DFT results

r2SCAN+rVV10 shifted to the HSE06 gap predicts that KSnCl$_3$ (R3c, no. 161) has a direct absorption edge (α = 1 μm⁻¹) of 4.20 eV, a computed blueshift of the absorption onset from the bandgap of 0.00 eV, a direct absorption edge (α = 10 μm⁻¹) of 4.30 eV, an α$_{direct}$ at λ = 589 nm of 0.00 per μm and a limiting efficiency of a 0.5-micrometre-thick solar cell based on the direct absorption spectrum of 0.0 %. r2SCAN+U shifted to the HSE06 gap predicts that CsCeSn2Cl8 (P-1) has a direct absorption edge (α = 1 μm⁻¹) of 5.37 eV, a computed blueshift of the absorption onset from the bandgap of 1.15 eV, a direct absorption edge (α = 10 μm⁻¹) of 6.22 eV, an α$_{direct}$ at λ = 589 nm of 0.00 per μm and a limiting efficiency of a 0.5-micrometre-thick solar cell based on the direct absorption spectrum of 0.0 %. r2SCAN+U shifted to the HSE06 gap gives Mg$_6$MnVO$_8$ (P4/mmm, no. 123) a direct absorption edge (α = 1 μm⁻¹) of 3.63 eV, a computed blueshift of the absorption onset from the bandgap of 0.81 eV, a direct absorption edge (α = 10 μm⁻¹) of 4.35 eV, an α$_{direct}$ at λ = 589 nm of 0.00 per μm and a limiting efficiency of a 0.5-micrometre-thick solar cell based on the direct absorption spectrum of 0.6 %. r2SCAN shifted to the HSE06 gap predicts that NaTbSi2O6 (P21/c) (remark: 4f levels left out) has a direct absorption edge (α = 1 μm⁻¹) of 6.94 eV, a computed blueshift of the absorption onset from the bandgap of 0.43 eV, a direct absorption edge (α = 10 μm⁻¹) of 8.13 eV, an α$_{direct}$ at λ = 589 nm of 0.00 per μm and a limiting efficiency of a 0.5-micrometre-thick solar cell based on the direct absorption spectrum of 0.0 %. r2SCAN shifted to the HSE06 gap predicts that Li$_2$CdRuF$_8$ (Cmmm, no. 65) has a direct absorption edge (α = 1 μm⁻¹) of 4.07 eV, a computed blueshift of the absorption onset from the bandgap of 1.15 eV, a direct absorption edge (α = 10 μm⁻¹) of 6.31 eV, an α$_{direct}$ at λ = 589 nm of 0.00 per μm and a limiting efficiency of a 0.5-micrometre-thick solar cell based on the direct absorption spectrum of 0.1 %. r2SCAN shifted to the HSE06 gap predicts that K$_2$Np$_2$O$_7$ (Imma, no. 74) has a direct absorption edge (α = 1 μm⁻¹) of 4.31 eV, a computed blueshift of the absorption onset from the bandgap of 0.83 eV, a direct absorption edge (α = 10 μm⁻¹) of 4.54 eV, an α$_{direct}$ at λ = 589 nm of 0.00 per μm and a limiting efficiency of a 0.5-micrometre-thick solar cell based on the direct absorption spectrum of 0.2 %. r2SCAN+rVV10 shifted to the HSE06 gap predicts that C8H7O9Tb (P-1) (remark: 4f levels left out) has a direct absorption edge (α = 1 μm⁻¹) of 6.31 eV, a computed blueshift of the absorption onset from the bandgap of 0.18 eV, a direct absorption edge (α = 10 μm⁻¹) of 6.86 eV, an α$_{direct}$ at λ = 589 nm of 0.00 per μm and a limiting efficiency of a 0.5-micrometre-thick solar cell based on the direct absorption spectrum of 0.0 %. r2SCAN+rVV10 shifted to the HSE06 gap predicts that C4H5N3O4S (P21/c) has a direct absorption edge (α = 1 μm⁻¹) of 4.97 eV, a computed blueshift of the absorption onset from the bandgap of 0.83 eV, a direct absorption edge (α = 10 μm⁻¹) of 5.05 eV, an α$_{direct}$ at λ = 589 nm of 0.00 per μm and a limiting efficiency of a 0.5-micrometre-thick solar cell based on the direct absorption spectrum of 0.0 %. r2SCAN shifted to the HSE06 gap predicts that Y$_3$NbO$_7$ (C222$_1$, no. 20) has a direct absorption edge (α = 1 μm⁻¹) of 4.78 eV, a computed blueshift of the absorption onset from the bandgap of 0.37 eV, a direct absorption edge (α = 10 μm⁻¹) of 5.25 eV, an α$_{direct}$ at λ = 589 nm of 0.00 per μm and a limiting efficiency of a 0.5-micrometre-thick solar cell based on the direct absorption spectrum of 0.0 %. r2SCAN shifted to the HSE06 gap gives K$_2$ThGe$_2$O$_6$ (C2/m, no. 12) a direct absorption edge (α = 1 μm⁻¹) of 5.55 eV, a computed blueshift of the absorption onset from the bandgap of 0.25 eV, a direct absorption edge (α = 10 μm⁻¹) of 5.73 eV, an α$_{direct}$ at λ = 589 nm of 0.00 per μm and a limiting efficiency of a 0.5-micrometre-thick solar cell based on the direct absorption spectrum of 0.0 %. r2SCAN+rVV10 shifted to the HSE06 gap gives InSnCl$_3$ (R$\bar{3}$, no. 148) a direct absorption edge (α = 1 μm⁻¹) of 3.39 eV, a computed blueshift of the absorption onset from the bandgap of 0.03 eV, a direct absorption edge (α = 10 μm⁻¹) of 3.58 eV, an α$_{direct}$ at λ = 589 nm of 0.00 per μm and a limiting efficiency of a 0.5-micrometre-thick solar cell based on the direct absorption spectrum of 1.7 %. r2SCAN+rVV10 shifted to the HSE06 gap gives C$_{14}$H$_{12}$O$_8$S (P$\bar{1}$, no. 2) a direct absorption edge (α = 1 μm⁻¹) of 4.60 eV, a computed blueshift of the absorption onset from the bandgap of 0.35 eV, a direct absorption edge (α = 10 μm⁻¹) of 4.65 eV, an α$_{direct}$ at λ = 589 nm of 0.00 per μm and a limiting efficiency of a 0.5-micrometre-thick solar cell based on the direct absorption spectrum of 0.0 %.